LDA run on β1-Cu3Al, -1% [001] uniaxial strain (remark: doubtful: the k-mesh, or the interpolation on it, may be too coarse) finished: strain energy = 0.259 meV per atom, σ (uniaxial, tension positive) = -0.366 GPa
r2SCAN run on Ti2VAu (P4/mmm) finished: calculated E_gap = 0.00 eV
SevenNet-0 (machine-learned potential) run on BeLiVO4 (#82), +2.25% (100) biaxial strain, out-of-plane dimension fixed finished: strain energy = 3.999 meV per atom, average in-plane stress (σ_xx + σ_yy)/2 (tensile > 0) = 2.377 GPa
PBEsol run on VRuIr6 (#123) finished: ρ(300 K) = 12.6 μΩ·cm
LDA run on AgCd2GaTe4 (#121) (remark: doubtful: the gap is so narrow that the bands may be inverted) finished: m_e* = 0.03 m_e
r2SCAN run on HfAg2 (#129), at 5 GPa finished: V/N = 18.2 Å^3/atom
r2SCAN run on HfRhCuSi2 (#119) finished: formation energy = -0.70 eV per atom
rev-vdW-DF2 run on Lu2Zn2Al4SiGe (#38) (remark: doubtful: the cell isn't fully relaxed) finished: near-Fermi-level density of states (DOS, window half-width ≈ 0.2 eV) = 0.470 states/eV per atom